Simulation summary

## spinel ZnGa2O4 [Fd-3m, cubic], temperature: 300, grain: 20, mass of: Ga, mass: 27.0
Boltzmann equation in the hybrid HSE06, with Ga's mass set to 27 results
off-diagonal share of the phonon thermal conductivity at 300 K in an HSE06 BTE calculation with the mass of one atomic species changed: 4.38 %
relative contribution of four-phonon processes to the scattering of heat-carrying modes at 300 K, from the HSE06 Boltzmann transport equation with the atomic mass of one element modified: 3.1 %
phonon mean free path at 50% cumulative lattice thermal conductivity at 300 K (BTE, HSE06, one element's mass changed): 102.3 nm
a-axis phonon thermal conductivity κ_ph at T = 300 K from HSE06 Boltzmann transport with one element's mass artificially changed: 23.63 W m⁻¹ K⁻¹
HSE06 phonon thermal conductivity in the b direction at 300 K from Boltzmann transport theory with one element's mass artificially altered: 23.63 W m⁻¹ K⁻¹
lattice thermal conductivity along the c axis at 300 K (BTE, HSE06) with the atomic mass of one element altered: 23.63 W m⁻¹ K⁻¹

## Pb2PtO6 [Pnnm, orthorhombic]
DFT-r2SCAN results
lattice thermal conductivity κ_a at 300 K from r2SCAN BTE calculations: 5.69 W m⁻¹ K⁻¹
lattice contribution to the thermal conductivity along b at 300 K (Boltzmann transport, r2SCAN meta-GGA): 14.94 W m⁻¹ K⁻¹
c-axis lattice thermal conductivity at 300 K from the Boltzmann transport equation with r2SCAN: 8.63 W m⁻¹ K⁻¹
phonon mean free path at which the normalized cumulative κ_L reaches 0.5 (BTE with r2SCAN, T = 300 K): 109.5 nm
direction-averaged phonon thermal conductivity of the isotopically pure crystal at 300 K from the Boltzmann transport equation with r2SCAN: 9.78 W m⁻¹ K⁻¹
4-phonon to total scattering rate ratio for heat-carrying modes (phonon BTE, r2SCAN, 300 K): 10.0 %

## LiLa2FeO6 [R-3]
r2SCAN, with HSE06's ε∞ results
static k value: 30

## Cu2In2Te3S [C2, monoclinic]
r2SCAN+rVV10 results
heat of formation: -0.4 eV/atom

## La3AlO6 [Cmc2_1, orthorhombic]
r2SCAN+rVV10 results
density ρ: 5.82 g cm⁻³
formation energy ΔE_cp relative to the most competing phases: 44 meV per atom
E_coh per atom: 7.03 eV/atom

## SrLa4Al4TiO15(001) [Pmma, orthorhombic]
DFT-r2SCAN results
surface energy per unit area: 1.4 J m⁻²

## LaYO2(O2) [Cm, monoclinic]
DFT-r2SCAN results
computed band gap: 4.1 eV

## Y8InS4 [I4/m, tetragonal]
DFT-r2SCAN results
total magnetic moment per atom: 0.0 μB/atom

## La2CdIn5 [P4/mmm, tetragonal]
r2SCAN+rVV10 results
total magnetic moment per atom: 0.0 μB/atom

## Sb4Se3 [Pnma, orthorhombic]
HSE06+D3 results
computed minimum direct energy gap: 1.27 eV
density ρ: 5.92 g cm⁻³
formation energy ΔE_cp relative to the most competing phases: 124 meV per atom

## Bi3ScS6(21-34) [R-3, rhombohedral]
DFT-r2SCAN results
surface energy per unit area: 0.3 J m⁻²

## Gd4Ga2O9 [P2_1/c, monoclinic]
DFT-HSE06 results
volume: 15 Å3/atom

## CaPd3Si2 [C2/m, monoclinic]
linear response in r2SCAN results
EPC constant λ: 0.34

## hcp Pr
DFT-r2SCAN results
density ρ: 6.33 g cm⁻³
formation energy ΔE_cp relative to the most competing phases: 27 meV per atom
DOS(E_F): 1.80 per eV per atom
measured: Pr (dhcp, P63/mmc): density 6.773 g/cm³ (297 K)

## Ba(O2)3 [C2/c, monoclinic]
DFT-r2SCAN results
volume: 16 Å3/atom

## Hg2SnSiAs4(123) [I-4, tetragonal]
r2SCAN+rVV10 results
surface energy per unit area: 0.7 J m⁻²

## BaAu5 [P6/mmm], (11-20) surface
r2SCAN+rVV10 results
workfunction: 4.3 eV

## Ca9Bi3N2 [P-3m1, trigonal]
DFT-r2SCAN results
heat of formation: -1.0 eV/atom

## CsInO2 [P63/mmc]
DFT-r2SCAN results
density ρ: 6.85 g cm⁻³
formation energy ΔE_cp relative to the most competing phases: 43 meV per atom
E_coh per atom: 3.83 eV/atom

## SrSc2S4 [Pnma, orthorhombic]
DFT-r2SCAN results
computed band gap: 1.7 eV

## HfZr2O [C2/c]
r2SCAN, from the Fermi surface results
⟨ħω_p⟩: 2.01 eV

## antiperovskite Sr3SbN, gap: G0W0, wavelength: 193, thickness: 500
r2SCAN with independent particles and G0W0's gap, at long wavelengths results
index of refraction n(λ → ∞) at the independent-particle level: 2.70
Δn(ω→0) in the IPA: 0.000

## SrCu2As2 [I4/mmm, tetragonal]
DFT-r2SCAN results
volume: 19 Å3/atom

## TiPd2Al3 [P4/mmm, tetragonal]
DFT-r2SCAN results
density ρ: 6.37 g cm⁻³
formation energy ΔE_cp relative to the most competing phases: 30 meV per atom
E_coh per atom: 4.69 eV/atom
DOS(E_F): 0.38 per eV per atom